compound & case & functional & remark & result \\
\hline
ring-opening reaction of cyclo[C(CH$_2$CH$_3$)(O)CCCHCHCH]* to adsorbed CH$_3$CH$_2$C(O)CCCHCHCH over Mo(321) & - & RPBE//rev-vdW-DF2 & not checked against measurements & reaction energy (each species adsorbed separately) -0.34 eV \\
hydroxylated monoclinic HfO$_2$(-111) surface (2.3 terminal OH/nm², 2.3 bridging OH/nm²) & O atom (in C9H17HfN2O3; bonded to 2 O) of the adsorbed product of the step O-Hf(C5H5)(NMe2)2* + O3 → O-Hf(C5H5)(NMe2)(NMeCH2-OOOH)* (earlier: HfCp(NMe2)3 binds at O-H and loses NMe2 as HNMe2), at a coverage of 0.76/nm² & HSE06 ΔSCF on r2SCAN+rVV10 geometries & not checked against measurements; the product may have lower forms; less sure, as electrons probably drifted into a level that the hole pulls down & core-level O 1s binding-energy shift (relative to O bonded to 2 O in gaseous O3) -7.33 eV \\
reaction Rh(CH$_2$CHCH$_2$)(CO)$_2$* + O* → Rh(CH$_2$CHCH)(CO)$_2$* + OH* on the Rh(211) surface & - & harmonic transition-state theory on rev-vdW-DF2 & this method missed its lab check on barriers & log10 of the forward rate constant in s⁻¹ (200 °C, per site at unit coverages) -1.3; log10 of the forward rate constant in s⁻¹ (300 °C, per site at unit coverages) 1.2; log10 of the forward rate constant in s⁻¹ (400 °C, per site at unit coverages) 3.0; log10 of the backward rate constant in s⁻¹ (300 °C, per site at unit coverages) -0.5 \\
SO$_2$/Si(111):H, with each top-layer Si bonded to a single H & adsorbed as the whole molecule, 0.87 per square nanometre & rev-vdW-DF2//r2SCAN+rVV10 & not checked against measurements & adsorption energy (negative if bound) -0.18 eV \\